DFT results

crystal & system & functional & remark & log10 of the forward rate constant in s⁻¹ (200 °C) & log10 of the forward rate constant in s⁻¹ (300 °C) & log10 of the forward rate constant in s⁻¹ (400 °C) \\
\hline
step CO$_2$* → CO* + O* on CO-precovered NiSi(111) (Ni/Si termination, 8.6 CO nm⁻²) & cell cross-section 1.16 nm^2 & harmonic transition-state theory on RPBE//rev-vdW-DF2 & the layer rearranges into a higher form than its reference, and a lower one may exist; the reactant is unbound in this method, so this means little & 8.4 & 9.2 & 9.8 \\